Computed values

one-shot HSE06 on r2SCAN+rVV10 orbitals and geometries run on unsupported 3-cation-layer (111) slab cleaved from ferroelectric o-ZrO2 (Pca21), c as the polar axis, 4 O removed from each side per 46 Å² cell, 2 F added for every O removed (remark: not checked against measurements; includes the effect of the field from its faces' net charge; it may have no barrier to the lower form; only metastable) finished: surface excess energy per unit area, averaged over the top and bottom surfaces and referenced to the crystal and free HF and H2O at 0 K = -0.892 J/m2, energy measured from bulk monoclinic (P21/c) and reservoirs of free HF and H2O at 0 K = -362.0 meV per cation, substitution energy per O replaced with 2 F, relative to the clean slab, with HF as reactant and H2O as by-product (negative if exothermic) = -1.488 eV
r2SCAN on r2SCAN+rVV10 geometries run on unsupported 8-cation-layer (011) slab cleaved from ferroelectric o-HfO2 (Pca21), polarization along c, H2O adsorbed on both sides, 1 per side per 37 Å² surface cell (remark: not checked against measurements; includes the effect of the field from its faces' net charge) finished: surface excess energy per unit area relative to the parent crystal and gaseous H2O at 0 K, averaged over both sides = 1.026 J/m2, E_form from bulk monoclinic P21/c and free molecular H2O at 0 K = 358.8 meV per cation
r2SCAN+rVV10 run on unsupported 7-cation-layer (011) slab cleaved from ferroelectric o-Hf0.5Zr0.5O2 (Pca21), P ∥ c, alternating Hf/Zr planes, unpassivated (remark: not checked against measurements; includes the effect of the field from its faces' net charge; it may have no barrier to the lower form; only metastable) finished: slab energy in excess of the bulk crystal divided by the total area of both surfaces = 2.040 J/m2, energy above the bulk monoclinic (P21/c) polymorph = 720.3 meV per cation, ΔE above the lowest-energy configuration found for the same film = 45 meV per cation